Simulation summary

formula	space group	case	functional	remark	result
Ir (iridium)	Fm-3m	phosphorus atoms randomly occupying iridium lattice sites, 5.8 for every 100 atomic sites of the perfect crystal	GGA-PBEsol	-	rms displacement u_rms of atoms from their lattice sites 0.16 Å; largest principal strain against the perfect crystal at equal volume (in any cell, uncertain by up to 2 points) 0.3 %
Cu (copper)	Fm-3m	silicon atoms randomly occupying copper lattice sites, 12.0 for every 100 atomic sites of the perfect crystal	GGA-PBEsol	-	rms displacement u_rms of atoms from their lattice sites 0.05 Å; largest principal strain against the perfect crystal at equal volume (in any cell, uncertain by up to 2 points) 0.4 %
ZrN	Fm-3m	randomly placed H atoms on N sites, 12.0 per 100 lattice sites, or 24% of the N sites	GGA-PBEsol	-	rms displacement u_rms of atoms from their lattice sites 0.04 Å; largest principal strain against the perfect crystal at equal volume (in any cell, uncertain by up to 2 points) 0.2 %
RhSi	Pnma	randomly placed interstitial O atoms, 3.0 per 100 lattice sites	GGA-PBEsol	many defects may have changed form on relaxing	rms displacement u_rms of atoms from their lattice sites 0.18 Å; largest principal strain against the perfect crystal at equal volume (in any cell, uncertain by up to 2 points) 1.0 %; mean number of silicon neighbours around an interstitial 2.9; mean number of rhodium neighbours around an interstitial 1